| Crystal | Symmetry | Case | Functional | Theoretical band gap [eV] |
|---|---|---|---|---|
| TiVCSn | Pmm2, #25 | at a pressure of 10 GPa | DFT (r2SCAN) | 0.00 |
| Sn3SiO8 | P2/m, #10 | - | B3LYP | 3.13 |
| GeSi2O6 | C222 | - | DFT (PBEsol) | 4.59 |
| GeSi3O8 | Immm, #71 | +2.25% biaxial strain in (001), no Poisson relaxation | RPBE+D3 | 2.98 |